DFT results

Q: What does LAK give for a 2D slab of Sn1 Te2 Zn1 (remark: doubtful)?
A: The valence band maximum below the vacuum level is 5.96 eV.

Task: estimate the SevenNet-l3i5 (machine-learned potential) result for O5 V1 W1 (I4mm, tetragonal) (remark: without LO-TO splitting).
Answer: highest phonon wavenumber at q = 0 (without LO–TO splitting) 968 cm-1

Task: estimate the DFT-PBE result for O12 Ru2 Sr6 Zn1 (C2/m, monoclinic).
Answer: V/N 14.1 Å^3/atom

Task: estimate the CHGNet 0.3.0 (machine-learned potential) result for Ni1 Si2 Ti1 (Pmn21, orthorhombic) (+0.8% equibiaxial strain in (001)).
Answer: strain energy E_s 0.740 meV per atom and average in-plane stress (tensile positive) 0.969 GPa

Task: estimate the rSCAN result for Al1 Ga1 In2 Sb4 (R3m, rhombohedral) (remark: doubtful: it includes the strain energy of another functional's geometry).
Answer: ΔH_f -0.22 eV/atom

Q: What does EAM (force field) give for Al2 Cu4 Pt1 (R3m, rhombohedral)?
A: The V/N is 13.4 Å^3/atom.

Q: What does DFT-r2SCAN give for Co8 Nb2 Ta1 Ti1 (R3m, rhombohedral) (-1.5% equibiaxial strain in (0001))?
A: The V/N is 12.0 Å^3/atom.

Task: estimate the PBE+U result for Cu1 O6 Ti2 Zn1 (R3, rhombohedral).
Answer: calculated band gap 0.00 eV

Task: estimate the HSE06@PBE result for H2 O1 Sn2 (C2/m, monoclinic) (+1.5% equibiaxial strain in (010)).
Answer: calculated direct gap E_g,dir 0.788 eV

Q: What does HSE06@PBE give for B1 K1 Li2 N2 (I4/mmm, tetragonal) (+0.5% equibiaxial strain in (110))?
A: The calculated band gap is 4.79 eV.

Q: What does PET-OMAD-S (machine-learned potential) give for Hf2 Te6 Ti1 (P-3m1, trigonal) (remark: doubtful: it includes the strain energy of another functional's geometry)?
A: The ΔH_f is -0.78 eV/atom.

Task: estimate the SCAN result for WZ GaAs.
Answer: elastic constant C33 167.7 GPa and elastic constant C44 38.23 GPa